Compound, Symmetry, System, Functional, Calculated direct band gap [eV]
Al2BP3, P3m1, +2% uniaxial strain along [0001], GW (G0W0 from HSE06), 2.506
AgAl2CuTe4, "I-4, #82", "(100) in-plane biaxial strain of +3%, no out-of-plane cell relaxation", evGW0@r2SCAN, 1.768
Ba3In2As3P, C2, at 4 GPa, HISS, 1.774
ordered LiSn0.5Ge0.5S2, "I-42m, #121", -, r2SCAN meta-GGA, 2.097
gallium niobate, "I-4m2, #119", -, TASK, 2.914
SnSiO3, R-3, -, GW (G0W0 from HSE06), 5.035
Ag2BaCl8, "I422, #97", -, HSE06 hybrid DFT, 1.751
H6IrK2Na, "Fm-3m, #225", "(110) in-plane biaxial strain of +1.6%, no out-of-plane cell relaxation", DSH, 5.831